{"formula": "monoclinic Ca4La3YIr4Zn4", "sg": "C2", "xc": "HSEsol+SOC", "remark": "doubtful: it includes the strain energy of another functional's geometry", "energy of mixing from CaLaIrZn and CaYIrZn in the Amm2 structure [meV/atom]": 1.305}